Calculated properties

Formula; System; Theory; Remark; Zn-O internuclear distance across the new bond in the optimized product structure [Å]
amorphous InGaZnO4 with 6.9×10¹⁴ OH/cm²; reaction O-H* + ZnEt2 → O-ZnEt* + C2H6 (first ligand exchange), A = 1.16 nm² per surface cell; r2SCAN+rVV10; one patch of a glass that a learned potential made; 1.85